{"compound": "α-cristobalite SiO2(101) surface with 4.9 single silanol groups per nm²", "system": "band of the symmetric C-H stretch of CH3 bonded to N (4 modes per cell) at the reacting site after the step O-H* + HfCp(NMe2)3 → O-Hf(C5H5)(NMe2)2* + HNMe2, lateral cell size 1.6 nm²", "method": "DFT (PBEsol)", "remark": "such values missed their lab check in r2SCAN+rVV10; the product may have lower forms", "intensity-weighted average harmonic wavenumber [1/cm]": 2887}
{"compound": "a-Al2O3 with OH coverage of 7.2 nm⁻²", "system": "surface O atom (bonded to 3 Al; accepting an H bond from O; 2.9 Å below the adsorbate-free surface's top heavy atom) beside intact adsorbed AlMe3, surface coverage 0.90 nm⁻²", "method": "r2SCAN ΔSCF on r2SCAN+rVV10 geometries", "remark": "its lab check passed, but had no case like this; one small patch, and a learned potential made the glass; the surface is metastable, as it has a lower form; at best metastable, as a reacted form is lower; a bond of the surface opens", "O 1s XPS peak position on a binding-energy scale zeroed at the adsorbate-free surface's vacuum level and calibrated with one measured line [eV]": 535.98, "binding energy offset of the oxygen 1s photoemission peak from the substrate's own peak [eV]": -0.05, "initial-state contribution to the O 1s core-level shift relative to the substrate peak [eV]": -0.13, "final-state contribution to the O 1s core-level shift relative to the substrate peak [eV]": 0.08}